| Crystal | System | Method | Remark | Core-level Zr 3d binding-energy shift (relative to the perfect crystal) [eV] | Initial-state part of the Zr 3d shift (relative to the perfect crystal) [eV] | Final-state (screening) part of the Zr 3d shift (relative to the perfect crystal) [eV] |
|---|---|---|---|---|---|---|
| baddeleyite (zirconium dioxide) | C_O-V_O, charge 0, on the O site with 3 Zr at 2.05 to 2.16 Å and the O site with 4 Zr at 2.15 to 2.27 Å, atom: Zr with 5 O at 2.07 to 2.32 Å and 1 C at 2.09 Å, 2.1 Å from the defect | r2SCAN ΔSCF | such values missed their lab check, which had only other elements | -1.19 | -0.84 | -0.35 |